1. Ru$_{2}$Sn$_{13}$ (space group No. 2): r²SCAN field gradient Vzz (Ru) 2.43 ×10²¹ V/m², field gradient's asymmetry (Ru) 0.48, quadrupole coupling size (Ru) 27.0 MHz, highest NQR line (Ru) 7.77 MHz